DFT results

TaNbRe2 [Fm-3m], (211) surface | PBEsol | surface energy: 3.55 J/m²
tetragonal BeZr2SiTe2 [P-4m2, #115], (001) face | r2SCAN | surface energy: 0.07 J/m²
orthorhombic In3GaN4 [Pmn21, #31], (230) face | r2SCAN | surface energy: 1.59 J/m²
hexagonal Cu6As [P63/m, #176], (0001) face | r2SCAN | surface energy: 1.11 J/m²
orthorhombic Sr3Al2N4 [Pnna, #52], (001) face | r²SCAN+rVV10 | surface energy: 1.11 J/m²
MgMoO4 [P-1], (110) surface | r2SCAN | surface energy: 0.41 J/m²
2H-YCuO2 [P63/mmc], (10-10) surface | r2SCAN | surface energy: 0.87 J/m²
TaWB2 [Pmc21], (102) surface | r2SCAN | surface energy: 2.68 J/m²
monoclinic Rb16K15InO8Cl16 [Cm, #8], (001) face | r²SCAN+rVV10 | surface energy: 0.27 J/m²
beta-lead dioxide, (100) face | r²SCAN+rVV10 | surface energy: 1.16 J/m²
YRh3O6 [P212121], (011) surface | r2SCAN (remark: may be polar) | surface energy: 1.87 J/m²
orthorhombic ZrGaGe2 [Cmcm, #63], (131) face | r2SCAN | surface energy: 1.15 J/m²